Simulation summary

crystal; symmetry; system; method; result
orthorhombic CuInSeS(101) surface; I212121; top layer S, then In, from the bulk band edges; HSE06 hybrid DFT; electron affinity 4.92 eV
Hf2Ag; I4/mmm; (101) surface, ending in Ag over Hf and, on the other side, ending in Hf over Hf; r2SCAN meta-GGA; "mean surface energy 2.09 J/m²; mean tensile surface stress averaged over directions 2.0 N/m"
orthorhombic Ba2CaPd3O6; Fmmm; neutral palladium monovacancy (VPd), site 16n at 0.16 0 0.15, Pd-rich; r2SCAN meta-GGA; unrelaxed formation energy 3.14 eV
Ta2VF12; P-1; (001) surface, ending in F over F, F and Ta; r2SCAN+U+rVV10; surface energy 0.14 J/m²